| compound | space group | system | functional | result |
|---|---|---|---|---|
| PdPbS4 | P2/m, #10 | with the lattice vectors of PdSnS4 | r²SCAN+D3(BJ) | density of states within about 0.2 eV of the Fermi level 0.094 states/eV per atom |
| HfNb2P | Cmcm | at 5 GPa | DFT (r2SCAN) | density of states within about 0.2 eV of the Fermi level 0.402 states/eV per atom |
| TaVSi2As2 | P4mm | - | r²SCAN-L | density of states within about 0.2 eV of the Fermi level 0.262 states/eV per atom |
| Sc3HfZn4 | P4/mmm, #123 | - | optPBE-vdW | density of states within about 0.2 eV of the Fermi level 0.932 states/eV per atom |
| W2S3 | P21/m, #11 | +1% equibiaxial strain in (001) | DFT-PBEsol | density of states within about 0.2 eV of the Fermi level 0.389 states/eV per atom; energy relative to the unstrained cell 1.970 meV/atom; mean in-plane stress, positive in tension 2.126 GPa |
| BaScCoO6 | P312, #149 | with the lattice vectors of BaScIrO6 | DFT (LDA) | density of states within about 0.2 eV of the Fermi level 0.661 states/eV per atom; spin polarisation near the Fermi level -99.77 %; largest spin moment on one atom 1.474 μB |
| BaLa2Ir | R-3m, #166 | +0.5% equibiaxial strain in (0001) | hybrid DFT (HSE06) | density of states within about 0.2 eV of the Fermi level 0.765 states/eV per atom; energy relative to the unstrained cell 0.392 meV/atom; mean in-plane stress, positive in tension 0.319 GPa |
| Sr4Au3Sn | Pmm2, #25 | - | hybrid DFT (HSE06) | density of states within about 0.2 eV of the Fermi level 0.499 states/eV per atom |